Calculated properties

1. OH-terminated m-HfO$_2$($\bar{1}$11) (terminal OH: 2.3 nm⁻², bridging OH: 2.3 nm⁻²), O atom (in C6H15O3Ti; bonded to H and Ti, and to Hf of the surface) of the adsorbed product of the step O-Ti(OiPr)3* + H2O → O-Ti(OH)(OiPr)2* + iPrOH (earlier: Ti(OiPr)4 binds at O-H and loses OiPr as iPrOH), at a coverage of 0.76/nm²: r²SCAN+rVV10 (remark: the product may have lower forms) O–H bond length 0.96 Å, O–Ti bond length 1.98 Å, O–Hf bond length to the surface 2.15 Å, height relative to the topmost heavy atom of the surface before adsorption 0.4 Å
2. α-cristobalite SiO$_2$(101) slab with single (Q3) silanols at a coverage of 4.9 nm⁻², surface O atom (bonded to H and Si, and to Ga of the adsorbate; donating an H bond to O; 0.1 Å below the adsorbate-free surface's top heavy atom) beside the adsorbed product of the step O-GaMe2* + NH3 → O-GaMe(NH2)* + CH4 (earlier: GaMe3 binds at O-H and loses Me as CH4), at a coverage of 0.61/nm²: r²SCAN+rVV10 (remark: the product may have lower forms) O–H bond length 0.98 Å, O–Si bond length 1.67 Å, O–Ga bond length to the adsorbate 2.14 Å, H···O distance of the donated hydrogen bond 2.10 Å